First-principles data

Formula	Space group	Case	Functional	Remark	Result	expt.
CuMg2InTe4	I-42m	-	an optimally tuned hybrid with spin-orbit coupling	-	calculated electronic band gap 1.98 eV	-
ZrGe2O6	Pbcn	-	r2SCAN+rVV10	-	heat of formation -2.52 eV/atom	-
TaNb₈	I4/mmm, #139	-	r2SCAN	-	D_calc 9.45 g/cm3; energy relative to competing phases 1 meV/atom; E_coh per atom 6.60 eV/atom; DOS at EF 1.38 per eV per atom	-
Hf3CuGa3	C2/m	(113) surface	r2SCAN	-	specific surface energy 1.85 J/m2	-
rutile GeO₂	-	-	DD-r2SCANH with spin-orbit coupling	-	calculated electronic band gap 5.07 eV	band gap 4.68 eV (rutile)
CaGeO₃ garnet	-	-	G0W0 from r2SCAN	-	offset of the lowest direct bandgap above the fundamental bandgap in one-shot GW before excitonic corrections 0.10 eV	-
SrAuSn₃	I4mm, #107	(110) surface plane	r2SCAN	-	E_vac − EF 3.71 eV	-
Li₅Mn₆O₁₂	P1, #1	-	HSE06	-	calculated electronic band gap 2.70 eV	-
La₂CSe	R3̄m, #166	-	HSE06	-	atomic volume 24.6 Å³ per atom	-
CaB₂C₆	Amm2, #38	-	HSE06	-	calculated direct gap Eg^dir 0.94 eV	-
Li₂La₂Co₁₅	R3̄m, #166	-	r2SCAN	-	heat of formation 0.03 eV/atom	-
PdGaSn	F4̄3m, #216	(111) surface plane	r2SCAN	on the Ga side of (111), O next to Ga, H to Ga and Pd	DFT-r2SCAN energy of side-by-side H₂O dissociation products -0.35 eV	-